Simulation summary

Task: estimate the PBEsol (partly with r2SCAN force constants) + T-matrix and Boltzmann transport result for a vacancy on O's site in ZnInGaO4 (space group R3m) (ordered model, (1 Ga + 3 In)-coordinated O site, neutral, 1e20 defects/cm³, averaged over directions) (remark: the same calculation in r2SCAN missed its lab check; the real, disordered material conducts heat much less well; probably a little high, from the phonon mesh; a lower structure may have been missed; this charge state may not be the stable one).
Answer: reduction in lattice thermal conductivity at 300 K 31 % and increase in thermal resistivity at 300 K 19 m K/kW

Task: estimate the r2SCAN + T-matrix and Boltzmann transport result for Cr on Ge's site in diamond-cubic Ge (space group Fd-3m) (charge -1, 3 unpaired electrons, no free-carrier scattering, 1e20 defects/cm³) (remark: this method missed its lab check on dopants that give free carriers; leaves out scattering by the defect's spin or reorientation).
Answer: reduction in lattice thermal conductivity at 300 K 62 % and increase in thermal resistivity at 300 K 27 m K/kW

Q: What does HSE06 (partly with r2SCAN force constants) + T-matrix and Boltzmann transport give for silicon-site magnesium in zinc blende Ge₀.₅Si₀.₅ (ordered model, charge -2, no free-carrier scattering, 1e20 defects/cm³) (remark: the same calculation in r2SCAN missed its lab check on dopants that give free carriers; the change in the bonds probably reaches beyond the atoms calculated; the real, disordered material conducts heat much less well)?
A: The reduction in lattice thermal conductivity at 300 K is 61 % and the increase in thermal resistivity at 300 K is 12 m K/kW.

Q: What does r2SCAN + T-matrix and Boltzmann transport give for interstitial B in C (space group Fd-3m) (neutral, 1 unpaired electron, 1e20 defects/cm³) (remark: this method missed its lab check; leaves out scattering by the defect's spin or reorientation)?
A: The reduction in lattice thermal conductivity at 300 K is 72 % and the increase in thermal resistivity at 300 K is 1.1 m K/kW.

Q: What does PBEsol (partly with r2SCAN force constants) + T-matrix and Boltzmann transport give for phosphorus-site selenium in zinc blende indium monophosphide (charge +1, no free-carrier scattering, 1e20 defects/cm³) (remark: the same calculation in r2SCAN missed its lab check on dopants that give free carriers; the defect's scattering is probably a little low)?
A: The reduction in lattice thermal conductivity at 300 K is 43 % and the increase in thermal resistivity at 300 K is 15 m K/kW.

Q: What does PBEsol (partly with r2SCAN force constants) + T-matrix and Boltzmann transport give for Br on C's site in 4H-SiC (space group P63mc) (4H polytype, hexagonal (h) C site, charge +3, no free-carrier scattering, 1e20 defects/cm³, averaged over directions) (remark: the same calculation in r2SCAN missed its lab check on dopants that give free carriers; the defect's scattering is probably a little low; from a small supercell, whose images affect the defect strongly)?
A: The reduction in lattice thermal conductivity at 300 K is 64 % and the increase in thermal resistivity at 300 K is 4.1 m K/kW.

Task: estimate the r2SCAN + T-matrix and Boltzmann transport result for zinc-site yttrium in zincite (zinc monoxide) (charge +1, no free-carrier scattering, 1e20 defects/cm³, averaged over directions) (remark: this method missed its lab check on dopants that give free carriers; the defect's scattering is probably a little low).
Answer: reduction in lattice thermal conductivity at 300 K 36 % and increase in thermal resistivity at 300 K 12 m K/kW

Task: estimate the HSE06 (partly with r2SCAN force constants) + T-matrix and Boltzmann transport result for a substitutional nitrogen dopant in elemental silicon-I (charge +1, no free-carrier scattering, 1e20 defects/cm³) (remark: the same calculation in r2SCAN missed its lab check on dopants that give free carriers).
Answer: reduction in lattice thermal conductivity at 300 K 26 % and increase in thermal resistivity at 300 K 2.0 m K/kW

Task: estimate the HSE06 (partly with r2SCAN force constants) + T-matrix and Boltzmann transport result for a vacant Al lattice site in cubic aluminium arsenide (charge -3, no free-carrier scattering, 1e20 defects/cm³) (remark: the same calculation in r2SCAN missed its lab check on dopants that give free carriers; the defect's scattering is probably a little low; the change in the bonds probably reaches beyond the atoms calculated; a lower structure may have been missed; this charge state may not be the stable one).
Answer: reduction in lattice thermal conductivity at 300 K 71 % and increase in thermal resistivity at 300 K 25 m K/kW

Task: estimate the PBEsol (partly with r2SCAN force constants) + T-matrix and Boltzmann transport result for gallium-site tin in corundum-type gallium sesquioxide (charge +1, no free-carrier scattering, 1e20 defects/cm³, averaged over directions) (remark: the same calculation in r2SCAN missed its lab check on dopants that give free carriers; the defect's scattering is probably a little low).
Answer: reduction in lattice thermal conductivity at 300 K 3.9 % and increase in thermal resistivity at 300 K 2.6 m K/kW

Q: What does PBEsol (partly with r2SCAN force constants) + T-matrix and Boltzmann transport give for Sb on P's site in zinc-blende BP (space group F-43m) (neutral, 1e20 defects/cm³) (remark: the same calculation in r2SCAN missed its lab check)?
A: The reduction in lattice thermal conductivity at 300 K is 69 % and the increase in thermal resistivity at 300 K is 4.5 m K/kW.

Q: What does HSE06 (partly with r2SCAN force constants) + T-matrix and Boltzmann transport give for gallium-site lanthanum in zinc blende gallium monophosphide (neutral, 1e20 defects/cm³) (remark: the same calculation in r2SCAN missed its lab check; from a small supercell, whose images affect the defect strongly)?
A: The reduction in lattice thermal conductivity at 300 K is 74 % and the increase in thermal resistivity at 300 K is 25 m K/kW.

Task: estimate the r2SCAN + T-matrix and Boltzmann transport result for gallium-site beryllium in wurtzite gallium mononitride (charge -1, no free-carrier scattering, 1e20 defects/cm³, averaged over directions) (remark: this method missed its lab check on dopants that give free carriers; the defect's scattering is probably a little low).
Answer: reduction in lattice thermal conductivity at 300 K 34 % and increase in thermal resistivity at 300 K 2.1 m K/kW

Task: estimate the PBEsol (partly with r2SCAN force constants) + T-matrix and Boltzmann transport result for nitrogen-site oxygen in β-trisilicon tetranitride (2c (on the threefold axis) N site, charge +1, no free-carrier scattering, 1e20 defects/cm³, averaged over directions) (remark: the same calculation in r2SCAN missed its lab check on dopants that give free carriers; the defect's scattering is probably a little low; this method makes the pure crystal's conductivity far too high; a defect's relative effect may be much too large).
Answer: reduction in lattice thermal conductivity at 300 K 8.1 %

Q: What does r2SCAN + T-matrix and Boltzmann transport give for As on Al's site in wurtzite AlN (space group P63mc) (charge +2, no free-carrier scattering, 1e20 defects/cm³, averaged over directions) (remark: this method missed its lab check on dopants that give free carriers; the defect's scattering is probably a little low)?
A: The reduction in lattice thermal conductivity at 300 K is 48 % and the increase in thermal resistivity at 300 K is 2.6 m K/kW.

Q: What does HSE06 (partly with r2SCAN force constants) + T-matrix and Boltzmann transport give for indium-site boron in bixbyite diindium trioxide (space group Ia-3, #206) (C2-symmetric In site, neutral, B relaxed off the site, like an interstitial beside a vacancy, 1e20 defects/cm³) (remark: the same calculation in r2SCAN missed its lab check)?
A: The reduction in lattice thermal conductivity at 300 K is 32 % and the increase in thermal resistivity at 300 K is 36 m K/kW.